Computed values

* Al2AgCu4 (space group R3m, no. 160): EAM (force field) (remark: without LO-TO splitting) highest phonon wavenumber at q = 0 (without LO–TO splitting) 273 1/cm
* KAg3HfTe4 (space group P-43m): LDA E_f -0.36 eV/atom